1. Y/W co-substituted Hf₀.₅Zr₀.₅O₂ (monoclinic, P21/c) with cation fractions of 6.25% and 3.12%, respectively, σ = 0, single SQS configuration, Zr₁₅Hf₁₄Y₂WO₆₄: r2SCAN+rVV10 average QTAIM atomic charge of Y 2.24 e, average QTAIM atomic charge of Hf 2.72 e, average QTAIM atomic charge of Zr 2.68 e, average QTAIM atomic charge of W 3.13 e, average QTAIM atomic charge of O -1.34 e
2. yttrium and phosphorus co-doped tetragonal-phase HfO₂ (P42/nmc), at 3.12% and 3.12% of cation sites, respectively, σ = 0, single SQS configuration, Hf₃₀YPO₆₄: r2SCAN+rVV10 average QTAIM atomic charge of Y 2.26 e, average QTAIM atomic charge of Hf 2.74 e, average QTAIM atomic charge of P 3.87 e, average QTAIM atomic charge of O -1.38 e